- glassy Hf₂Si₂O₅N₂, reaction Si-O + HBr → Si-Br + H-O of one molecule with one Si-O bond, in the product state for a representative 1.59 Å Si–O bond, attacked Si coordinated by 4 O, leaving O by 1 Si and 1 Hf at 129° to the bond: r²SCAN+rVV10 (remark: a learned potential made the glass; other bonds change too; the molecule splits at another bond first; the attacked bond doesn't fully break) interatomic distance from the attacked Si center to the leaving-group O 1.69 angstrom, distance from the molecule-derived Br to the attacked Si site 2.83 angstrom, separation between the incoming molecule's Br and the transferred H 3.77 angstrom, distance of the transferred hydrogen atom from the leaving oxygen atom 0.98 angstrom
- Si, defect pair of substitutional antimony and substitutional tellurium (Sb_Si–Te_Si), total magnetic moment 0 μB for q = +1 and 1 μB for q = 0: HISS (remark: it has rearranged away from the named sites; depends on the cell's size; such barriers missed their lab check, and real ones can be far lower) electron capture barrier from Marcus theory (initial charge state +1) 0.01 eV
- hafnon (HfSiO₄), defect pair of a lanthanum-for-hafnium substitution and a phosphorus-for-silicon substitution (La_Hf–P_Si), charge 0, atom: O with 1 P at 1.53 Å, 1 Hf at 2.24 Å and 1 La at 2.51 Å, 1.5 Å from the defect: r²SCAN net Bader charge on O in the ground state -1.50 e, Δq_Bader(O) relative to the pristine bulk -0.02 e
- reaction Ru(C2H5)Cp(CO)2* → RuCp(CO)2* + C2H5* on Ru(10-15) precovered with 8.9 O per nm², 1.69 nm² surface supercell: harmonic transition-state theory on r²SCAN+rVV10//rev-vdW-DF2 (remark: the same calculation in rev-vdW-DF2 missed its lab check on clean surfaces' barriers; the layer rearranges into a higher form than its reference, and a lower one may exist; the layer has a lower arrangement that the search missed; the program warned about an electronic state; the search may have missed a lower arrangement of the layer; may be too fast, as any rise to the separated fragments isn't counted) log10 of the forward rate constant in s⁻¹ at 200 °C 4.8, log10 of the forward rate constant in s⁻¹ at 300 °C 6.4, log10 of the forward rate constant in s⁻¹ at 400 °C 7.6
- the reaction Ni(dmap)2* → Ni(CH3N(CH3)CH2C(CH3)O)(dmap)* + H* on Al/Ni-terminated NiAl(110) precovered with 4.9 Al(CH3) per nm², 1.64 nm² cell, dmap: 1-dimethylamino-2-propoxide: harmonic transition-state theory on r²SCAN+rVV10//rev-vdW-DF2 (remark: the same calculation in rev-vdW-DF2 missed its lab check on clean surfaces' barriers; the layer rearranges into a higher form than its reference, and a lower one may exist; an adsorbed state may be short-lived; the barrier may be too high, as the path starts above the reactants' lowest state) log10 of the forward rate constant in s⁻¹ at 200 °C 3.2, log10 of the forward rate constant in s⁻¹ at 300 °C 5.1, log10 of the forward rate constant in s⁻¹ at 400 °C 6.5
- HfO2 (space group Pca21), N on O's site next to interstitial H, charge +1, spin 1/2, on the O site with 3 Hf at a mean 2.10 Å, about C1 symmetry, nucleus: Hf with 6 O at 2.05 to 2.20 Å, 1 N at 2.13 Å and 1 H at 2.56 Å, 2.13 Å from the atom with the most spin: r²SCAN on HSE06 geometries (remark: this charge is never the stable one; the electron may be partly the host's own) Voronoi atomic spin population ρ -0.006 electrons
- transition state for the gas-phase protolysis reaction Sn(NH₂)Cl₃ + NH₃ → Sn(NH₂)₂Cl₂ + HCl, singlet PES: ωB97X-D3(BJ) breaking tin–chlorine bond distance 3.27 angstrom, Mayer bond order (MBO) of the Sn–Cl bond being broken 0.19, breaking hydrogen–nitrogen bond distance 1.43 angstrom, Mayer bond order (MBO) of the H–N bond being broken 0.26, r_Sn–N (forming bond) 2.05 angstrom, Mayer bond index for the forming Sn-N bond 0.87
- non-crystalline Ga-Zn oxide of metal composition Ga:Zn = 1:5, Zn atom (bonded to 4 O; 3.90 Å from the defect) at an O vacancy (charge 0; the missing O was bonded to 1 Ga and 2 Zn; nearest metals Zn at 1.6 Å, Zn at 1.6 Å, Ga at 1.6 Å, Zn at 3.2 Å and Zn at 3.4 Å): r²SCAN (remark: such values missed their lab check; a learned potential made the glass) C_Q (e²qQ/h) of ⁶⁷Zn 27.0 MHz, η (EFG) 0.48